type-B CoSi<sub>2</sub>/Si interface with 3/3 ML Ge in plane 1 and a doping concentration of 3 × 10²⁰ cm⁻³
functional: PBEsol
ideal work of adhesion: 2.69 J m-2

TiN on 1.2 nm HfO2 and 0.5 nm SiO2, oxygen plane with 3 C
functional: PBE
ideal work of adhesion: 8.66 J m-2

type-B NiSi<sub>2</sub>/Si interface with 1/3 ML P in plane 0 and a doping concentration of 3 × 10²⁰ cm⁻³
functional: PBEsol
ideal work of adhesion: 2.58 J m-2

TiC/HfO<sub>2</sub> (2.9 nm)/SiO<sub>2</sub> (0.4 nm) stack with 3 N in the O plane, 4 Ga in the contact plane and 3 B in the second plane
functional: PBEsol rigid separation
ideal work of adhesion: 4.75 J m-2

WC electrode on a bilayer dielectric of 1.4-nm-thick HfO<sub>2</sub> and 0.4-nm-thick SiO<sub>2</sub> with 3 nitrogen atom(s) in the oxygen plane
functional: PBEsol
ideal work of adhesion: 6.99 J m-2